K4CuAgSbBi [#8], +0.5% uniaxial strain parallel to [001] | r2SCAN meta-GGA | lattice constant a: 8.162 Å | lattice parameter b: 10.60 Å | lattice constant c: 6.329 Å | calculated density: 3.998 g cm⁻³ | mean nearest-neighbor separation: 3.073 Å | smallest first-neighbour distance of silver: 2.690 Å